Simulation summary

Formula & Case & Theory & Remark & Thermochemical threshold energy at 0 K [eV] \\
\hline
dissociative electron attachment to gas-phase NbH2 yielding NbH⁻ + H & - & r²SCAN-D4//ωB97X-D3(BJ) & not checked against measurements; a ground state's spin is unsure & 2.09 \\
ion-pair dissociation of gaseous SbH into Sb⁺ and H⁻ by electron impact & - & r²SCAN-D4//ωB97X-D3(BJ) & not checked against measurements; an atom's spin-orbit lowering may be too small & 10.72 \\
gas-phase ion-pair formation e⁻ + ScMe2 → ScMe⁺ + CH3⁻ + e⁻ & - & r²SCAN-D4//ωB97X-D3(BJ) & not checked against measurements & 8.76 \\
gas-phase dissociative ionization e⁻ + GaMe(OH2) → GaMe + H2O⁺ + 2 e⁻ & - & CCSD(T)//ωB97X-D3(BJ) & not checked against measurements & 12.72 \\
the gas-phase dissociative ionization e⁻ + SbH2(NH2) → SbH(NH2)⁺ + H + 2 e⁻ & - & CCSD(T)//ωB97X-D3(BJ) & not checked against measurements & 9.89 \\
dissociative electron attachment to gas-phase SnCl2Br2 yielding SnClBr2⁻ + Cl & - & CCSD(T)//ωB97X-D3(BJ) & not checked against measurements & -0.56 \\
H⁻ formation from gaseous SiH(CF3) by electron-induced ion-pair dissociation, leaving a rearranged Si(CF3)⁺ fragment & - & CCSD(T)//ωB97X-D3(BJ) & not checked against measurements & 9.13 \\
gas-phase dissociative electron attachment e⁻ + AgCl(CNMe) → AgCl⁻ + CNMe & CNMe: methyl isocyanide & r²SCAN-D4//ωB97X-D3(BJ) & not checked against measurements & 0.21 \\
gas-phase ion-pair formation e⁻ + IrCp(CO)(PMe3) → IrCp(CO)⁻ + PMe3⁺ + e⁻ & - & PBE0-D3(BJ)//ωB97X-D3(BJ) & not checked against measurements & 9.21 \\
gas-phase ion-pair dissociation e⁻ + CHF3 → CF3⁺ + H⁻ + e⁻ & - & B2GP-PLYP-D3(BJ)//ωB97X-D3(BJ) & not checked against measurements & 12.98 \\
gas-phase EI fragmentation ZnCl2 + e⁻ → [ZnCl]⁺ + Cl + 2e⁻ & - & CCSD(T)//ωB97X-D3(BJ) & not checked against measurements & 13.34 \\
gas-phase EI fragmentation SnH2(OH)2 + e⁻ → [SnH(OH)2]⁺ + H + 2e⁻ & - & r²SCAN-D4//ωB97X-D3(BJ) & not checked against measurements & 10.66 \\